r2SCAN+rVV10 run on NbCoCuIn in F-43m finished: mean atomic volume = 14.5 A^3/atom
r2SCAN+rVV10 run on tetragonal Nb2Ni in I4/mcm finished: computed band gap = 0.00 eV